First-principles data

| Formula | Space group | System | Functional | Remark | Relative energy vs. the Cm ordering with 50% heteroatomic pairs [meV atom⁻¹] |
|---|---|---|---|---|---|
| Li2PbGeS3Se | Cc, #9 | - | optB86b-vdW | doubtful: it includes the strain energy of another functional's geometry | 1.965 |
| Li3AsSSe3 | Amm2, #38 | 42% unlike-species pairs, Cm ordering | SCAN | doubtful: it includes the strain energy of another functional's geometry | 164.0 |
| Si2GeC3 | Cm, #8 | - | HSE06 | doubtful: it includes the strain energy of another functional's geometry | 13.21 |
| Cu2ZnSiS3Te | P1, #1 | - | r2SCAN | doubtful: it includes the strain energy of another functional's geometry | 8.727 |
| Cu2ZnGeTe3Se | Cm, #8 | 50% unlike-species pairs, P1 ordering | BEEF-vdW | doubtful: it includes the strain energy of another functional's geometry | -0.072 |
| Ag2CdGeSeTe3 | Aem2, #39 | 42% unlike-species pairs, Cm ordering | r2SCAN | - | 1.067 |
| Sn4SeS3 | Pm | - | LDA | doubtful: it includes the strain energy of another functional's geometry | -2.679 |
| Sn2SSe3 | Cm, #8 | 46% unlike-species pairs, Cm ordering | HSE06+D3(BJ) | doubtful: it includes the strain energy of another functional's geometry | 0.226 |